First-principles data

hexagonal lanthana [P3̄m1, #164], V(O) center, on the O site with 4 La neighbours at a mean 2.39 Å, net spin 0 μB at charge +2 and 1 μB at charge +1, in a metastable form at charge +1 by HSE (remark: such energies were too low in their lab check) => vertical photoluminescence energy for electron capture at charge +2 0.32 eV, vertical photoionization energy for electron emission from charge state +1 2.52 eV
α-gallium(III) nitride, Wᵢ center, net spin 1 μB at charge +3 and 2 μB at charge +2, in a metastable form at charge +3 by DD-r²SCAN (remark: such values missed their lab check) => vertical photoluminescence energy for electron capture at charge +3 1.49 eV, vertical photoionization energy for electron emission from charge state +2 2.82 eV, vertical emission energy for recombination of a valence band hole with the defect in charge state +2 0.87 eV, vertical hole photoionization energy of the defect in charge state +3 2.20 eV
4H-silicon carbide [P6₃mc, #186], Wᵢ center, net spin 1 μB at charge +1 and 0 μB at charge 0 by r²SCAN (remark: such energies were too low in their lab check) => vertical photoluminescence energy for electron capture at charge +1 0.65 eV, vertical photoionization energy for electron emission from charge state 0 1.45 eV, vertical emission energy for recombination of a valence band hole with the defect in charge state 0 1.16 eV, vertical hole photoionization energy of the defect in charge state +1 1.96 eV
alpha-quartz silicon dioxide [P3₂21, #154], Bi(Si) center, net spin 1 μB at charge 0 and 0 μB at charge -1 by HSE (remark: such energies were too low in their lab check) => vertical photoluminescence energy for electron capture at charge 0 3.21 eV, vertical photoionization energy for electron emission from charge state -1 5.91 eV, vertical emission energy for recombination of a valence band hole with the defect in charge state -1 1.91 eV, vertical hole photoionization energy of the defect in charge state 0 4.62 eV